| crystal | method | remark | shortest Ta–N bond length between adsorbate and surface [Å] | shortest Ta_ads–Ta_surf distance [Å] | shortest C–Ta bond length between adsorbate and surface [Å] | shortest H–Ta bond length between adsorbate and surface [Å] | longest Ta-C bond length in the adsorbate [Å] | maximum C-C bond length within the adsorbate [Å] |
|---|---|---|---|---|---|---|---|---|
| TaH3(NH3)Cp2 adsorbed on N-terminated ε-TaN(10-11) | rev-vdW-DF2 | an adsorbate's ring lies on the surface, and has nearly left its metal; some starts fell apart, so it may be short-lived | 2.15 | 3.00 | 2.30 | 1.91 | 2.49 | 1.56 |